Relaxed structures from a DFT study of InAs (F-43m); in tension along [211]

They can include metastable forms, forms that only their symmetry keeps from distorting, and reference structures, such as a clean host or a free molecule. Many lattices were held, and may come from another functional.

The crystal (InAs), relaxed in r2SCAN with its tensile strain held at 1% and its other strains free:
{"group": "Cm", "cell": {"a": 7.49, "b": 4.306, "c": 4.318, "beta": 124.65}, "sites": [["As", "2a", 0.2498, 0, 0.7487], ["In", "2a", 0.0002, 0, 0.0013]]}

The crystal (InAs), relaxed in r2SCAN with its tensile strain held at 2.5% and its other strains free:
{"group": "Cm", "cell": {"a": 7.501, "b": 4.284, "c": 4.318, "beta": 123.77}, "sites": [["As", "2a", 0.2495, 0, 0.7468], ["In", "2a", 0.0005, 0, 0.0032]]}

The crystal (InAs), relaxed in r2SCAN with its tensile strain held at 5% and its other strains free:
{"group": "Cm", "cell": {"a": 7.512, "b": 4.253, "c": 4.319, "beta": 122.28}, "sites": [["As", "2a", 0.2509, 0.5, 0.256], ["In", "2a", 0.4991, 0.5, 0.994]]}

The crystal (InAs), relaxed in r2SCAN with its tensile strain held at 7.5% and its other strains free:
{"group": "Cm", "cell": {"a": 7.534, "b": 4.225, "c": 4.319, "beta": 120.8}, "sites": [["As", "2a", 0.2491, 0, 0.7421], ["In", "2a", 0.0009, 0, 0.0079]]}

The crystal (InAs), relaxed in r2SCAN with its tensile strain held at 10% and its other strains free:
{"group": "Cm", "cell": {"a": 7.538, "b": 4.205, "c": 4.322, "beta": 119.31}, "sites": [["As", "2a", 0.2506, 0.5, 0.2596], ["In", "2a", 0.4994, 0.5, 0.9904]]}

The crystal (InAs), relaxed in r2SCAN with its tensile strain held at 12.5% and its other strains free:
{"group": "Cm", "cell": {"a": 7.546, "b": 4.187, "c": 4.329, "beta": 117.84}, "sites": [["As", "2a", 0.25, 0.5, 0.2605], ["In", "2a", 0.5, 0.5, 0.9895]]}

The crystal (InAs), relaxed in r2SCAN with its tensile strain held at 15% and its other strains free:
{"group": "Cm", "cell": {"a": 7.549, "b": 4.174, "c": 4.339, "beta": 116.39}, "sites": [["As", "2a", 0.2491, 0.5, 0.2609], ["In", "2a", 0.0009, 0, 0.9891]]}

The crystal (InAs), relaxed in r2SCAN with its tensile strain held at 17.5% and its other strains free:
{"group": "Cm", "cell": {"a": 7.559, "b": 4.161, "c": 4.35, "beta": 114.96}, "sites": [["As", "2a", 0.2479, 0.5, 0.2601], ["In", "2a", 0.0021, 0, 0.9899]]}

The crystal (InAs), relaxed in r2SCAN with its tensile strain held at 22.5% and its other strains free:
{"group": "Cm", "cell": {"a": 7.557, "b": 4.159, "c": 4.406, "beta": 112.38}, "sites": [["As", "2a", 0.2431, 0.5, 0.2518], ["In", "2a", 0.0069, 0, 0.9982]]}

The crystal (InAs), relaxed in r2SCAN with its tensile strain held at 21.25% and its other strains free:
{"group": "Cm", "cell": {"a": 7.561, "b": 4.151, "c": 4.377, "beta": 112.88}, "sites": [["As", "2a", 0.2449, 0.5, 0.2562], ["In", "2a", 0.0051, 0, 0.9938]]}

The crystal (InAs), relaxed in r2SCAN with its tensile strain held at 20% and its other strains free:
{"group": "Cm", "cell": {"a": 7.561, "b": 4.153, "c": 4.37, "beta": 113.6}, "sites": [["As", "2a", 0.246, 0.5, 0.2575], ["In", "2a", 0.004, 0, 0.9925]]}

The crystal (InAs), relaxed in PBEsol with its tensile strain held at 1% and its other strains free:
{"group": "Cm", "cell": {"a": 7.462, "b": 4.289, "c": 4.301, "beta": 124.65}, "sites": [["As", "2a", 0.2498, 0, 0.7487], ["In", "2a", 0.0002, 0, 0.0013]]}

The crystal (InAs), relaxed in PBEsol with its tensile strain held at 2.5% and its other strains free:
{"group": "Cm", "cell": {"a": 7.469, "b": 4.268, "c": 4.301, "beta": 123.75}, "sites": [["As", "2a", 0.2495, 0, 0.7466], ["In", "2a", 0.0005, 0, 0.0034]]}

The crystal (InAs), relaxed in PBEsol with its tensile strain held at 5% and its other strains free:
{"group": "Cm", "cell": {"a": 7.485, "b": 4.235, "c": 4.3, "beta": 122.26}, "sites": [["As", "2a", 0.2509, 0.5, 0.2562], ["In", "2a", 0.4991, 0.5, 0.9938]]}

The crystal (InAs), relaxed in PBEsol with its tensile strain held at 7.5% and its other strains free:
{"group": "Cm", "cell": {"a": 7.496, "b": 4.207, "c": 4.299, "beta": 120.75}, "sites": [["As", "2a", 0.251, 0.5, 0.2586], ["In", "2a", 0.499, 0.5, 0.9914]]}

The crystal (InAs), relaxed in PBEsol with its tensile strain held at 10% and its other strains free:
{"group": "Cm", "cell": {"a": 7.508, "b": 4.183, "c": 4.299, "beta": 119.24}, "sites": [["As", "2a", 0.2507, 0.5, 0.2604], ["In", "2a", 0.4993, 0.5, 0.9896]]}

The crystal (InAs), relaxed in PBEsol with its tensile strain held at 12.5% and its other strains free:
{"group": "Cm", "cell": {"a": 7.513, "b": 4.163, "c": 4.304, "beta": 117.75}, "sites": [["As", "2a", 0.2503, 0.5, 0.2621], ["In", "2a", 0.4997, 0.5, 0.9879]]}

The crystal (InAs), relaxed in PBEsol with its tensile strain held at 15% and its other strains free:
{"group": "Cm", "cell": {"a": 7.534, "b": 4.143, "c": 4.304, "beta": 116.26}, "sites": [["As", "2a", 0.2495, 0.5, 0.2625], ["In", "2a", 0.0005, 0, 0.9875]]}

The crystal (InAs), relaxed in PBEsol with its tensile strain held at 17.5% and its other strains free:
{"group": "Cm", "cell": {"a": 7.531, "b": 4.125, "c": 4.31, "beta": 114.73}, "sites": [["As", "2a", 0.2485, 0.5, 0.2631], ["In", "2a", 0.0015, 0, 0.9869]]}

The crystal (InAs), relaxed in PBEsol with its tensile strain held at 20% and its other strains free:
{"group": "Cm", "cell": {"a": 7.537, "b": 4.111, "c": 4.32, "beta": 113.26}, "sites": [["As", "2a", 0.2471, 0.5, 0.2622], ["In", "2a", 0.0029, 0, 0.9878]]}

The crystal (InAs), relaxed in PBEsol with its tensile strain held at 22.5% and its other strains free:
{"group": "Cm", "cell": {"a": 7.537, "b": 4.101, "c": 4.336, "beta": 111.84}, "sites": [["As", "2a", 0.2453, 0.5, 0.2601], ["In", "2a", 0.0047, 0, 0.9899]]}

The crystal (InAs), relaxed in PBEsol with its tensile strain held at 25% and its other strains free:
{"group": "Cm", "cell": {"a": 7.541, "b": 4.092, "c": 4.349, "beta": 110.39}, "sites": [["As", "2a", 0.2427, 0.5, 0.2563], ["In", "2a", 0.0073, 0, 0.9937]]}

The crystal (InAs), relaxed in PBEsol with its tensile strain held at 23.75% and its other strains free:
{"group": "Cm", "cell": {"a": 7.541, "b": 4.096, "c": 4.341, "beta": 111.1}, "sites": [["As", "2a", 0.244, 0.5, 0.2582], ["In", "2a", 0.006, 0, 0.9918]]}

The crystal (InAs), relaxed in PBEsol with its tensile strain held at 21.31% and its other strains free:
{"group": "Cm", "cell": {"a": 7.541, "b": 4.103, "c": 4.326, "beta": 112.5}, "sites": [["As", "2a", 0.2462, 0.5, 0.2613], ["In", "2a", 0.0038, 0, 0.9887]]}

The crystal (InAs), relaxed in RPBE with its tensile strain held at 1% and its other strains free:
{"group": "Cm", "cell": {"a": 7.668, "b": 4.409, "c": 4.423, "beta": 124.67}, "sites": [["As", "2a", 0.2498, 0, 0.7489], ["In", "2a", 0.0002, 0, 0.0011]]}

The crystal (InAs), relaxed in RPBE with its tensile strain held at 2.5% and its other strains free:
{"group": "Cm", "cell": {"a": 7.676, "b": 4.392, "c": 4.424, "beta": 123.79}, "sites": [["As", "2a", 0.2504, 0.5, 0.2527], ["In", "2a", 0.4996, 0.5, 0.9973]]}

The crystal (InAs), relaxed in RPBE with its tensile strain held at 5% and its other strains free:
{"group": "Cm", "cell": {"a": 7.693, "b": 4.362, "c": 4.429, "beta": 122.36}, "sites": [["As", "2a", 0.2507, 0.5, 0.2551], ["In", "2a", 0.4993, 0.5, 0.9949]]}

The crystal (InAs), relaxed in RPBE with its tensile strain held at 7.5% and its other strains free:
{"group": "Cm", "cell": {"a": 7.709, "b": 4.336, "c": 4.435, "beta": 120.92}, "sites": [["As", "2a", 0.2507, 0.5, 0.2568], ["In", "2a", 0.4993, 0.5, 0.9932]]}

The crystal (InAs), relaxed in RPBE with its tensile strain held at 10% and its other strains free:
{"group": "Cm", "cell": {"a": 7.72, "b": 4.32, "c": 4.444, "beta": 119.5}, "sites": [["As", "2a", 0.2503, 0.5, 0.2578], ["In", "2a", 0.4997, 0.5, 0.9922]]}

The crystal (InAs), relaxed in RPBE with its tensile strain held at 12.5% and its other strains free:
{"group": "Cm", "cell": {"a": 7.734, "b": 4.302, "c": 4.455, "beta": 118.11}, "sites": [["As", "2a", 0.2497, 0.5, 0.258], ["In", "2a", 0.0003, 0, 0.992]]}

The crystal (InAs), relaxed in RPBE with its tensile strain held at 15% and its other strains free:
{"group": "Cm", "cell": {"a": 7.743, "b": 4.29, "c": 4.473, "beta": 116.75}, "sites": [["As", "2a", 0.2485, 0.5, 0.257], ["In", "2a", 0.0015, 0, 0.993]]}

The crystal (InAs), relaxed in RPBE with its tensile strain held at 20% and its other strains free:
{"group": "Cm", "cell": {"a": 7.732, "b": 4.286, "c": 4.543, "beta": 114.31}, "sites": [["As", "2a", 0.2442, 0.5, 0.2494], ["In", "2a", 0.0058, 0, 0.0006]]}

The crystal (InAs), relaxed in RPBE with its tensile strain held at 17.5% and its other strains free:
{"group": "Cm", "cell": {"a": 7.739, "b": 4.286, "c": 4.504, "beta": 115.49}, "sites": [["As", "2a", 0.2467, 0.5, 0.2541], ["In", "2a", 0.0033, 0, 0.9959]]}
